{"formula": "isolated slab with 8 metal-atom layers built from bulk ferroelectric Pca21 Hf0.5Zr0.5O2 in the (011) orientation", "case": "polar axis along c, alternating Hf and Zr planes, 3 H2O adsorbed per 37 Å² surface cell on each side", "xc": "PBEsol on r2SCAN+rVV10 geometries", "remark": "the same calculation in r2SCAN+rVV10 missed its lab check; includes the effect of the field from its faces' net charge; rough, as the bare film leaves this phase", "energy of adsorption on the initially bare film, per H2O (negative when energetically favoured) [eV]": -1.052}
{"formula": "isolated slab with 8 metal-atom layers built from bulk ferroelectric Pca21 HfO2 in the (011) orientation", "case": "polar c axis, NH2⁻ groups added to the positive face and H⁺ ions to the negative face, 1 of each per 37 Å² surface cell", "xc": "r2SCAN on r2SCAN+rVV10 geometries", "remark": "not checked against measurements; rough, as the bare film leaves this phase", "ΔE_rxn per pair of charges added to the faces (clean-slab reference, NH3 consumed, exothermic if negative) [eV]": -0.541}